| Formula | System | Functional | Remark | Result |
|---|---|---|---|---|
| CH3C(C)O adsorbed on the Si-terminated (011) surface of MnP-type RhSi (axes b < a < c) with 15.2 Si per nm² adsorbed beforehand | surface cell area 1.58 nm² | rev-vdW-DF2 | the surface itself rearranges | shortest bond from adsorbate C to surface Si 1.85 Å; shortest bond from adsorbate O to surface Si 1.70 Å; longest C-C bond length within the adsorbate 1.49 Å; C-H bond length within the adsorbate 1.10 Å; C-O bond length within the adsorbate 1.38 Å |
| CH2CCH2* on Si-terminated NiSi2(111) precovered with 2.6 Si*/nm² | surface cell area 1.15 nm² | rev-vdW-DF2 | the surface itself rearranges | shortest bond from adsorbate C to surface Si 1.89 Å; longest C-H bond length within the adsorbate 1.11 Å; longest C-C bond length within the adsorbate 1.50 Å |